Compound & System & Theory & Remark & Segregation energy from the same sort of site in bulk Al3Sc (negative if bound) (most stable site) [eV] \\
\hline
Σ3 (112)[1-10] symmetric tilt grain boundary in L1₂ Al3Sc with Ti at the Al site & solute coverage of 0.61 nm⁻² & RPBE & not checked against measurements & -1.10 \\